First-principles data

When K solute in Cu (Fm-3m) is calculated with optB86b-vdW on r2SCAN geometries (remark: the same calculation in r2SCAN missed its lab check on differences between solutes), the equilibrium vacancy-mechanism diffusion activation energy Q, measured from its lowest-energy site is 1.21 eV.

When dissolved Y in Al (Fm-3m) is calculated with optB86b-vdW on r2SCAN geometries (remark: the same calculation in r2SCAN missed its lab check on differences between solutes), the equilibrium vacancy-mechanism diffusion activation energy Q, measured from its lowest-energy site is 0.83 eV.